First-principles data

1. AlCd2CuTe4 (I-42m, tetragonal): PBEsol (remark: without LO-TO splitting) highest phonon wavenumber at q = 0 (without LO–TO splitting) 296 cm-1
2. Se8SnVW2 (P3m1, trigonal): PET-OMat-S (machine-learned potential) (remark: doubtful: it includes the strain energy of another functional's geometry) formation energy -0.3 eV atom⁻¹